First-principles data

According to r2SCAN+rVV10, a t-ZrO₂ (101) slab in vacuum (P42/nmc, 6 cation layers) (indexed on a 3.6 × 3.6 × 5.2 Å cell, with 2 H2O taken up on each face, doped with 2 La for Zr and 1 O vacancy per 45 Å² cell, dopants in the outermost cation layer) (remark: not checked against measurements; includes a lasting rearrangement of the host) has a mean effective coordination number of La of 6.85, a mean bond length of La of 2.449 Å, a mean Bader charge of La of 2.17 e, a shortest distance from La to La of 3.66 Å, a shortest distance from La to O vacancy of 2.63 Å and a mean change in the bond vectors far from the dopants of 0.03 Å. At the r2SCAN+rVV10 level, a free-standing (001) slab of monoclinic (P21/c) HfO₂ with 6 cation layers (2×1 in-plane supercell, bare slab, 1 La replacing Hf plus 1 F replacing O in a 53 Å² cell, dopants in the topmost cation layer) (remark: not checked against measurements) shows a mean effective coordination number of La of 4.0, a mean bond length of La of 2.324 Å, a mean Bader charge of La of 2.18 e, a mean number of cations bound to F of 2, a mean bond length of F of 2.380 Å and a mean Bader charge of F of -0.79 e.